Calculated properties

Crystal & Space group & Functional & V/N [Å³/atom] \\
\hline
Ba2AuAs3 & Fmmm & r2SCAN+rVV10 & 28.0 \\
Al$_2$FePt$_9$ & P4/mmm, tetragonal & r²SCAN & 14.7 \\
AlIn$_3$La$_2$Zn$_4$ & P-4m2, tetragonal & r²SCAN & 22.1 \\
PdInSb & F-43m & r²SCAN & 22.6 \\
Na2NiTeO6 & P-31c & r2SCAN+U & 11.6 \\
B$_2$Nb$_2$Ru$_5$Si & P4/mbm, tetragonal & r²SCAN & 12.5 \\
LaCoC2 & Amm2 & r²SCAN & 13.6 \\
Fe$_4$Ga & I4/m, tetragonal & r²SCAN & 12.2 \\